[r2SCAN+rVV10] wurtzite magnesium telluride (#186), (101̄0) face: surface energy per unit area = 0.43 J/m²